Calculated properties

With r2SCAN, we obtain for monoclinic (P21/c) ZrO2 with Sr on 6.25% of the cation sites and compensating vacancies on 3.12% of the O sites, with the dopants filling adjacent cation planes in turn, normal to the polar phase's c axis (stress-free, Zr30Sr2O62 cell) a mean static permittivity (at fixed strain) of 19.9, a lowest principal static permittivity (at fixed strain) of 17.3, a middle principal static permittivity (at fixed strain) of 20.5 and a highest principal static permittivity (at fixed strain) of 22.0.

With r2SCAN, we obtain for Lu-doped polar orthorhombic HfO₂ (Pca2₁) with Lu on 6.25% of cation sites and charge-compensating vacancies on 1.56% of O sites ((001) thin film under 0% biaxial strain, one quasirandom Hf₃₀Lu₂O₆₃ supercell) (remark: not checked against measurements) a mean static permittivity (at fixed strain) of 21.4, a static permittivity normal to the film (at fixed strain) of 22.2, a mean optical permittivity of 4.65, a static permittivity along the long axis a (at fixed strain) of 18.9, a static permittivity along b (at fixed strain) of 22.9 and a static permittivity along the polar axis c (at fixed strain) of 22.2.

With r²SCAN+rVV10, we obtain for Ge-doped m-Hf₀.₅Zr₀.₅O₂ (P21/c), 3.12 cat% Ge (fully relaxed Zr₁₆Hf₁₅GeO₆₄ supercell, one special quasi-random structure) a mean static permittivity (at fixed strain) of 18.6, a lowest principal static permittivity (at fixed strain) of 15.4, a middle principal static permittivity (at fixed strain) of 19.2 and a highest principal static permittivity (at fixed strain) of 21.2.

Calculations on monoclinic (P21/c) Hf0.5Zr0.5O2 with Er on 6.25% of the cation sites and compensating vacancies on 1.56% of the O sites (clamped to the polar phase's (111) plane at +2% biaxial strain, in its own lowest orientation, one quasi-random Hf15Zr15Er2O63 cell) with r2SCAN (remark: not checked against measurements) yield a mean static permittivity (at fixed strain) of 19.5, a static permittivity normal to the film (at fixed strain, with its long axis at about 55° to the film's normal, its twofold axis at about 55° to the film's normal and the normal within its obtuse angle) of 20.1, a mean optical permittivity of 4.76, a lowest principal static permittivity (at fixed strain) of 16.5, a middle principal static permittivity (at fixed strain) of 20.7 and a highest principal static permittivity (at fixed strain) of 21.3.

Calculations on polar orthorhombic (Pca21) HfO₂ with Sn on 6.25% of the cation sites ((111) thin film under -2% biaxial strain, one quasirandom Hf₃₀Sn₂O₆₄ supercell) with PBEsol (remark: not checked against measurements) yield a mean static permittivity (at fixed strain) of 20.9, a static permittivity normal to the film (at fixed strain) of 22.3, a mean optical permittivity of 5.15, a static permittivity along the long axis a (at fixed strain) of 18.7, a static permittivity along b (at fixed strain) of 22.5 and a static permittivity along the polar axis c (at fixed strain) of 21.4.

With r2SCAN, we obtain for monoclinic (P21/c) HfO2 with Sn on 12.5% of the cation sites (stress-free, one quasi-random Hf28Sn4O64 cell) a mean static permittivity (at fixed strain) of 17.7, a lowest principal static permittivity (at fixed strain) of 14.5, a middle principal static permittivity (at fixed strain) of 18.2 and a highest principal static permittivity (at fixed strain) of 20.3.

With PBEsol, we obtain for the tetragonal P42/nmc phase of Hf₀.₅Zr₀.₅O₂ with La (6.25% of cation sites) and Si (3.12% of cation sites), charge-balanced by vacancies on 1.56% of the O sublattice (fully relaxed Zr₁₅Hf₁₄La₂SiO₆₃ supercell, one special quasi-random structure) (remark: the same calculation in r2SCAN+rVV10 missed its lab check; the tetragonal cell is distorted, and is tetragonal only on average) a mean static permittivity (at fixed strain) of 40.7, a lowest principal static permittivity (at fixed strain) of 24.3, a middle principal static permittivity (at fixed strain) of 43.3 and a highest principal static permittivity (at fixed strain) of 54.4.

Calculations on HfO₂ in the tetragonal P42/nmc structure with Ni replacing 9.38% of the cations, charge-balanced by vacancies on 4.69% of the O sites (fully relaxed Hf₂₉Ni₃O₆₁ supercell, one special quasi-random structure) with HSE06 (remark: the same calculation in r2SCAN+rVV10 missed its lab check; the tetragonal cell is distorted, and is tetragonal only on average) yield a mean static permittivity (at fixed strain) of 21.5, a lowest principal static permittivity (at fixed strain) of 20.4, a middle principal static permittivity (at fixed strain) of 21.9 and a highest principal static permittivity (at fixed strain) of 22.2.